First-principles data

AlAsIn5N5 (P3m1), neutral indium interstitial, relative to the pure elements, supercell of 36 atoms
functional: DFT-LDA
remark: doubtful: it includes the strain energy of another functional's geometry
ΔE_f: 0.57 eV

Ni3Ga7 intermetallic (Im-3m), neutral nickel interstitial, Ga-rich environment, 40 atoms per supercell
functional: PET-OMat-S (machine-learned potential)
ΔE_f: 1.03 eV

Y5TeSe5 (P-1), neutral Kr interstitial, 33-atom cell, from the pure elements
functional: r2SCAN meta-GGA
ΔE_f: 2.36 eV

magnesium indium selenide MgIn5Se8 (I-4m2), neutral interstitial nitrogen atom, relative to the pure elements, supercell of 28 atoms
functional: HSE06 hybrid DFT
remark: doubtful: it includes the strain energy of another functional's geometry
ΔE_f: 2.29 eV

MoSeTe3Zr (P3m1), neutral antisite molybdenum on the zirconium sublattice, relative to the pure elements, supercell of 24 atoms
functional: HSE06 hybrid DFT
remark: doubtful: it includes the strain energy of another functional's geometry
ΔE_f: 2.61 eV

Ta3Ni intermetallic (Pm-3n), neutral tantalum vacancy, Ni-rich environment, 32 atoms per supercell
functional: DFT (PBEsol)
ΔE_f: 2.45 eV

HfO8Si2Ti (C222), neutral oxygen vacancy (site 2 of 3), relative to the pure elements, supercell of 48 atoms
functional: DFT (PBEsol)
remark: doubtful: the cell isn't fully relaxed
ΔE_f: 5.75 eV

C3Hf8N2 (C2/m), neutral carbon vacancy (site 2 of 2), relative to the pure elements, supercell of 26 atoms
functional: SCAN+rVV10
remark: doubtful: it includes the strain energy of another functional's geometry
ΔE_f: 3.55 eV

PdAgCu4Sn2 intermetallic (Pm), neutral antisite tin on the palladium sublattice, relative to the pure elements, supercell of 32 atoms
functional: r2SCAN+SOC
remark: doubtful: it includes the strain energy of another functional's geometry
ΔE_f: 2.28 eV

GeIr4Si3Y2 (P-4m2), neutral iridium vacancy (site 2 of 3), relative to the pure elements, supercell of 30 atoms
functional: r2SCAN meta-GGA
ΔE_f: 2.53 eV

cadmium zinc telluride CdZn2Te3 (C222_1), neutral antisite cadmium on the zinc sublattice (site 1 of 2), relative to the pure elements, supercell of 24 atoms
functional: MS-PBEl
remark: doubtful: it includes the strain energy of another functional's geometry
ΔE_f: 0.09 eV

GeSi15 (Pmm2), neutral silicon vacancy (site 7 of 11), Ge-rich environment, 32 atoms per supercell
functional: DFT-LDA
remark: doubtful: it includes the strain energy of another functional's geometry
ΔE_f: 3.53 eV